Computed values

RPBE//rev-vdW-DF2 run on reaction Cu(Me-amd)* → Cu* + Me-amd* on Cu(111), Me-amd: N,N'-dimethylacetamidinate (remark: this method puts whole depositions too far uphill) finished: ΔrE for separately adsorbed species = -0.04 eV
rev-vdW-DF2 run on the reaction Al(CH3)3* + TiI4* → Al(CH3)3I* + TiI3* on Al-terminated Al3Ti(110) (remark: this method puts whole depositions too far uphill) finished: ΔrE for separately adsorbed species = 0.27 eV
optB88-vdW//r²SCAN+rVV10 run on bare TiN(100), reaction MoO2Br2 → MoO2Br* + Br* at a full inhibitor layer of acetylacetone (enol) (bound by Hacac → C5H7O2* + ½ H2; 3.4 per nm²), less one molecule per cell,, 1.78 nm² cell (remark: not checked against measurements) finished: reaction energy from the separated reactants to the adsorbed products = -4.23 eV
r²SCAN+rVV10//rev-vdW-DF2 run on O-transfer step from adsorbed CH2CHCHCH2O to the Ru(10-11) surface, CH2CHCHCH2O* → CH2CHCHCH2* + O* (remark: not checked against measurements) finished: ΔrE for separately adsorbed species = -0.89 eV